MgNi4O8 (R-3m), at 600 K by r2SCAN+U => median speed of the phonons responsible for heat conduction along the easiest heat-flow direction 3.4 km s⁻¹, median relaxation time τ of the heat carriers in the direction of maximum thermal conductivity 7.0 ps
β-osmium tetraphosphide, at 600 K by r2SCAN => phonon thermal conductivity 12 W/m·K, isotope-pure lattice thermal conductivity (LTC) 12 W/m·K, lattice contribution to the thermal conductivity with 100 nm grains 6.4 W/m·K, phonon thermal diffusivity Dph 4.8 mm²/s, isochoric volumetric heat capacity 2.50 MJ/(m³ K), heat-capacity-weighted anharmonic phonon linewidth as a percentage of frequency 0.81
Mg-Ir compound MgIr2 (P63/mmc, hexagonal) by PBEsol + SOC => ħΩ_p 3.6 eV, ⟨v_F²⟩^(1/2) 0.33 ×10⁶ m/s, total DOS at the Fermi level (both spins) 0.71 per eV per atom, electron–phonon coupling constant λ 0.53, transport e-ph coupling strength (λtr) 0.55, λtr-weighted median phonon energy 13 meV
SrGa2Te4 (strontium gallium telluride) (Cccm, orthorhombic), conduction-band electrons by r2SCAN + SOC (remark: The undoped crystal's own electrons and holes change the coefficient by 10 μV/K or more up to 10¹⁸ per cm³ at 600 K and up to 10¹⁹ at 900 K, and the second set's often at heavier doping and lower temperature too. Those values hang on the gap, and on giving electrons and holes the same relaxation time. r2SCAN usually makes a gap too narrow. HSE06 gives these bands a gap of 0.85 eV) => 900 K Seebeck coefficient when doped to 1e+18 carriers per cubic centimeter -227 μV/K, 900 K Seebeck coefficient when doped to 1e+19 carriers per cubic centimeter -250 μV/K, 900 K Seebeck coefficient when doped to 1e+20 carriers per cubic centimeter -100 μV/K